First-principles data

With hybrid DFT (HSE06), we obtain for NaH3ZnO3 [P42bc, tetragonal] a mean atomic volume of 10 Å^3/atom.
Calculations on a (11-20) slab of Mg2NiO3 [P-3m1, trigonal] (thickness t = 6.0 Å) with DFT-PBEsol yield a work function φ of 3.9 eV.